formula & symmetry & case & theory & remark & result \\
\hline
cubic indium monophosphide & F4̄3m & under (110)[11̄0] shear, all other stress components relaxed & DFT (r2SCAN) & - & shear force per unit deformed area at 1.4% shear strain 0.31 GPa; shear force per unit deformed area at 3.5% shear strain 0.77 GPa; shear force per unit deformed area at 7% shear strain 1.52 GPa; shear force per unit deformed area at 10.5% shear strain 2.23 GPa; shear force per unit deformed area at 14% shear strain 2.87 GPa; shear force per unit deformed area at 17.5% shear strain 3.44 GPa \\
electron-impact ion-pair formation from gas-phase SnBrI giving SnBr⁺ and I⁻ & - & - & ωB97M-V//ωB97X-D3(BJ) & not checked against measurements & reaction threshold energy from thermochemistry at 0 K 6.73 eV \\